* gaseous NbCl5(OMe2)⁻, doublet, anion of: pentachloro(dimethyl ether)niobium: ωB97X-D3(BJ) Nb partial atomic charge (Hirshfeld) 0.57 e, least positive Hirshfeld charge at a single Cl center -0.36 e, Hirshfeld charge of the most positive chlorine atom -0.30 e, total Hirshfeld charge on the dimethyl ether ligand 0.05 e, Hirshfeld spin on Nb 0.80, lowest Hirshfeld spin population among the chlorine atoms 0.00